Calculated properties

## amorphous InGaZnO$_4$, O atom (bonded to 2 In, 1 Ga and 1 Zn; 3.14 Å from the defect) at an O vacancy (charge 0; the missing O was bonded to 1 In and 2 Ga; nearest metals Ga at 1.6 Å, Ga at 1.8 Å, In at 2.3 Å, Zn at 2.9 Å and Zn at 3.0 Å)
r²SCAN results
remark: such values missed their lab check; a learned potential made the glass
quadrupole coupling C_Q of ¹⁷O: -1.23 MHz
field-gradient asymmetry η: 0.43

## NO adsorbed on TiN(111) with a full monolayer of NH at the next N lattice sites, intact molecule, surface coverage 1.08 nm^-2
vdW-DF2 results
remark: an idealized termination; a bond of the surface opens
shortest bond from adsorbate N to surface Ti: 1.95 Å

## Si-rich hydrogenated amorphous silicon nitride (a-SiN:H, 13 at.% H, Si$_{52}$N$_{56}$H$_{16}$ supercell), reaction Si-H + H2O → Si-OH + H2 of one molecule with one Si-H bond, at one 1.49 Å bond picked for a low transition state and for a low product, with the attacked Si bonded to 2 H and 2 N, and the leaving H to 1 Si
r²SCAN+rVV10 results
remark: not checked against measurements; the glass is a bond-switching model
energy of the molecule beside the bond before it reacts (relative to the free gas and the empty glass): -0.52 eV

## the gas-phase dissociation TiCl3(NCO)⁻ → TiCl3 + NCO⁻
ωB97M-V//ωB97X-D3(BJ) results
remark: not checked against measurements
dissociation energy at 0 K: 3.38 eV

## CoSi$_2$(111) without adsorbates, its outer trilayer consisting of one Co plane between two Si planes, N atom (bonded to 2 H and N, and to Si of the surface) of intact adsorbed N2H4, adsorbate coverage of 0.91 per nm²
RPBE ΔSCF on r²SCAN+rVV10 geometries results
remark: not checked against measurements
core-level N 1s binding-energy shift (relative to N bonded to 2 H and N in gaseous N2H4, after adding the adsorbate-free surface's work function): 0.57 eV

## 3C-SiC in F-43m, Ag on Si's site, neutral, 3 unpaired electrons, 1e20 defects/cm³, 300 K, relaxation-time approximation
r²SCAN + T-matrix and Boltzmann transport results
remark: this method missed its lab check; leaves out scattering by the defect's spin or reorientation; may not be converged in the phonon mesh
phonon frequency (below which 50% of the heat is carried): 2.6 THz
phonon mean free path (below which 50% of the heat is carried): 690 nm

## product complex of the gas-phase ligand exchange Rh(C2H4)2(acac) + BH3 → RhH(C2H4)2 + BH2OC(CH3)(CHC(CH3)(O)), singlet; acac: acetylacetonate
ωB97M-V//ωB97X-D3(BJ) results
remark: not checked against measurements
enthalpy at 298 K relative to the separated reactants: -119.1 kJ/mol

## diamond cubic Si in Fd-3m, Ni on Si's site, charge -2, spin 1, about C3v symmetry, nucleus: Si with 4 Si at 2.33 to 2.36 Å, 3.75 Å from the atom with the most spin, mean of 3 alike
r²SCAN on HSE06 geometries results
net spin on the atom (in its Voronoi cell): 0.023 electrons

## gas-phase dissociation Nb(O)Me3 → Nb(O)Me2 + CH3
r²SCAN-D4//ωB97X-D3(BJ) results
remark: not checked against measurements
bond dissociation energy at 0 K: 2.95 eV

## amorphous phase of In-Ga-Zn-O with 2:1:1 cation stoichiometry, 11 non-hydroxyl O atoms (those within 4 Å of the defect) at interstitial H (charge +1; as a hydroxyl; nearest metals Zn at 2.5 Å, In at 2.5 Å, In at 2.6 Å, Ga at 2.7 Å and In at 3.1 Å)
r²SCAN results
remark: not checked against measurements; a learned potential made the glass; without the cell's charged background, about 0.2 eV higher per unit of positive charge
mean initial-state O 1s binding-energy shift (relative to the same atoms without the defect): 0.08 eV

## amorphous phase of In-Ga-Zn-O with 3:1:1 cation stoichiometry, O atom (bonded to 3 In; 3.46 Å from the defect) at interstitial H (charge +1; as a hydroxyl; nearest metals Zn at 2.5 Å, In at 2.7 Å, Zn at 2.7 Å, In at 2.8 Å and Zn at 2.8 Å)
r²SCAN results
remark: such values missed their lab check; a learned potential made the glass
quadrupole coupling C_Q of ¹⁷O: 4.57 MHz
field-gradient asymmetry η: 0.06

## hexagonal GaN, fluorine in an interstitial position ($\mathrm{F_{i}}$), charge state +1, C1 symmetry
HSE06 at r²SCAN's lattice results
bond length F-N (at the defect): 1.467 Å

## RuAl(110) with 1.0 F per nm² on its terrace, etch step *AlF2 + *F → AlF3(g) (the Al is an adatom, and takes F from the terrace), 1.00 nm² cell
r²SCAN+rVV10 results
remark: r2SCAN+rVV10's magnetism here may be an artefact
Al-F distance at the transition state (a bond that the reaction forms): 2.15 Å
Ru-F distance at the transition state (a bond that the reaction breaks): 2.37 Å
Al-F distance at the transition state (a bond that the reaction breaks): 1.89 Å
lower bound on the transition state's imaginary frequency: 152 cm-1

## the gas-phase reaction TaF3Cl2 → TaF2Cl2 + F
a collision-limit estimate on r²SCAN-D4//PBE0-D3(BJ) results
remark: not checked against measurements
log10 of an upper bound on the high-pressure rate constant in s⁻¹ (200 °C): -44.3
log10 of an upper bound on the high-pressure rate constant in s⁻¹ (300 °C): -33.6
log10 of an upper bound on the high-pressure rate constant in s⁻¹ (400 °C): -26.0

## *CH$_3$CH(CH$_3$)O → *CH$_3$C(CH$_3$)O + *H over Cu(111)
harmonic transition-state theory on optB88-vdW//rev-vdW-DF2 results
remark: the same calculation in rev-vdW-DF2 missed its lab check on barriers
log10 of the forward rate constant in s⁻¹ (200 °C): 2.7
log10 of the forward rate constant in s⁻¹ (300 °C): 4.6
log10 of the forward rate constant in s⁻¹ (400 °C): 6.0
log10 of the backward rate constant in s⁻¹ (300 °C, per site at unit coverages): 7.0

## α-quartz SiO$_2$, aluminum-germanium pair (AlSi–GeSi), charge 0, spin 1/2, about C1 symmetry, nucleus: Al with 4 O at 1.69 to 1.84 Å, part of the defect, 1.84 Å from the atom with the most spin
HSE06 results
remark: HSE06, which gave the structure, may spread the hole too far
quadrupole coupling eQVzz/h of ²⁷Al: 15.6 MHz
field-gradient asymmetry η: 0.37
net spin on the atom (in its Voronoi cell): -0.013 electrons
net s spin on the atom (in its PAW sphere): -0.003 electrons
net p spin on the atom (in its PAW sphere): -0.007 electrons
net d spin on the atom (in its PAW sphere): -0.004 electrons

## bare MgO(100), S atom (in SH; bonded to H, and to Mg of the surface; accepting an H bond from O) of reacted H2S (split into SH (on Mg) and H (on O)), coverage 0.71 per nm²
r²SCAN ΔSCF on r²SCAN+rVV10 geometries results
remark: its lab check passed, but had no case like this; other products may be lower
core-level S 2p3/2 binding energy (from the vacuum level of the adsorbate-free surface, calibrated to one measured line): 165.60 eV

## isolated neutral Ne–Ti atom pair, lowest state found, head-on (180° c.m. scattering), c.m. energies
scalar-relativistic Hartree-Fock results
remark: not checked against measurements
distance of closest approach (at 1 eV): 2.064 Å
distance of closest approach (at 3 eV): 1.688 Å
distance of closest approach (at 10 eV): 1.392 Å
distance of closest approach (at 30 eV): 1.126 Å
distance of closest approach (at 100 eV): 0.814 Å
distance of closest approach (at 300 eV): 0.590 Å

## gaseous SiOF, name: fluorooxosilicon
ωB97M-V//ωB97X-D3(BJ) results
change in the cation's energy on relaxing from the neutral's geometry: -0.87 eV
change in the anion's energy on relaxing from the neutral's geometry: -0.31 eV

## amorphous Al$_2$O$_3$ film surface with an areal OH density of 7.2/nm², reaction O-H* + Mo(NtBu)2(NMe2)2 → O-Mo(NtBu)2(NMe2)* + HNMe2 (Mo(NtBu)2(NMe2)2 = bis(tert-butylimido)bis(dimethylamido)molybdenum) at a full inhibitor layer of aniline (bound by aniline + OH* → C6H6N* + H2O; 4.5 per nm²), in-plane cell area 1.11 nm², pressure of the gas 10 Pa
transition-state theory on rev-vdW-DF2//r²SCAN+rVV10 results
remark: not checked against measurements; a surface atom is drawn up, over an unknown barrier; crowded by its periodic images; from a constrained structure, not a true saddle; one patch of a glass that a learned potential made; the slab has a lower form; with estimated vibrations
log10 of the rate constant of the reaction from the adsorbed state in s⁻¹ (250 °C): -94.2

## Si–Si bond breaking by HF attack on SiH(SiH$_3$)$_2$-SiH$_3$ in water (cluster model for Si), explicit solvation by 3 extra waters, 1 molar etchant, direct channel, not via an adduct
ωB97M-V/C-PCM//B3LYP-D4 results
remark: this method missed its lab check; the change with temperature is unreliable
log10 of the Eyring rate per bond in s⁻¹ (80 °C, 1 mol/L of etchant): -7.5

## the Σ13 (510)[001] symmetric tilt grain boundary in fluorite NiSi2
PBEsol results
remark: not checked against measurements; a lower structure may exist; the cut leaves faces that lie above the crystal's plain ones
work of separation: 2.69 J/m²

## a vacancy of N at the 180° domain wall on (10-10) in wurtzite AlN, the zigzag inversion boundary IDB*, at -2% biaxial strain across the polar axis, charge +1, one defect per 92 Å² of wall, wall moving held flat
r²SCAN+rVV10 results
remark: not checked against measurements
barrier for the same area of wall without the defect: 3.814 eV

## amorphous Ga$_2$O$_3$, Ga atom (bonded to 4 O at 1.79 to 1.88 Å), quenched structure 1, no defects
r²SCAN with semicore states results
remark: such values missed their lab check; a learned potential made the glass
quadrupole coupling C_Q of ⁷¹Ga: -14.9 MHz